Calculated properties

AsGe3LaRh6 (No. 187), bismuth at the germanium position (Bi_Ge), site fraction 1/9; rev-vdW-DF2 (remark: doubtful: it includes the strain energy of another functional's geometry); substitution energy 2.13 eV
Au4BaLa (No. 119), copper at the gold position (Cu_Au) (site 1 of 2), site fraction 1/20; r2SCAN+SOC (remark: doubtful: it includes the strain energy of another functional's geometry); substitution energy 0.77 eV
B11 AuTi (No. 129), zirconium at the gold position (Zr_Au), site fraction 1/16; HSE06 hybrid DFT; substitution energy 1.64 eV
ordered Mg0.25Cd0.25Zn0.5O (No. 65), nitrogen at the oxygen position (N_O) (next to 2 Cd, 2 Mg and 2 Zn), site fraction 1/16; AM05 (remark: doubtful: it includes the strain energy of another functional's geometry); substitution energy 4.73 eV
Mg2Pb3S5 (No. 12), sodium at the magnesium position (Na_Mg), site fraction 1/6; DFT (PBEsol) (remark: doubtful); substitution energy 1.09 eV
B6BrK3O10 (No. 160), sodium at the potassium position (Na_K), site fraction 1/6; HSE06 hybrid DFT; substitution energy 0.38 eV
Sr2TeH2 (I4/mmm), I substituting for Te, 1 in 9; HSE06 hybrid DFT (remark: doubtful: it includes the strain energy of another functional's geometry); substitution energy 1.15 eV
BPt3 (No. 182), aluminum at the boron position (Al_B), site fraction 1/6; rSCAN (remark: doubtful: it includes the strain energy of another functional's geometry); substitution energy 0.99 eV
Cl2Co3O10Se4 (No. 12), indium at the cobalt position (In_Co) (site 1 of 2), site fraction 1/6; HSE06 hybrid DFT (remark: doubtful: it includes the strain energy of another functional's geometry); substitution energy 2.11 eV
In8As7Sb (P-4m2), Ti substituting for In (next to 3 As and 1 Sb), 1 in 16; MACE-MPA-0 (machine-learned potential); substitution energy 0.31 eV
NbS5Te3W3 (No. 156), chlorine at the tellurium position (Cl_Te) (site 1 of 3), site fraction 1/12; r2SCAN meta-GGA (remark: doubtful: it includes the strain energy of another functional's geometry); substitution energy -0.51 eV
Sr9Sn3O2 (P-3m1), Bi substituting for Sn (site 2 of 2), 1 in 6; r2SCAN meta-GGA; substitution energy -0.10 eV
As3Ga2In5P4 (No. 8), sulfur at the phosphorus position (S_P) (site 3 of 4), site fraction 1/12; HSE06 hybrid DFT (remark: doubtful); substitution energy 0.29 eV
Nb3In (Pm-3n), Re substituting for In, 1 in 8; r2SCAN+SOC (remark: doubtful: it includes the strain energy of another functional's geometry); substitution energy -0.91 eV
Ag2CuS4Sn (No. 82), aluminum at the tin position (Al_Sn), site fraction 1/4; HSE06 hybrid DFT; substitution energy -0.84 eV
As2BiSc4 (No. 11), tin at the bismuth position (Sn_Bi), site fraction 1/4; HSE06 hybrid DFT; substitution energy 0.26 eV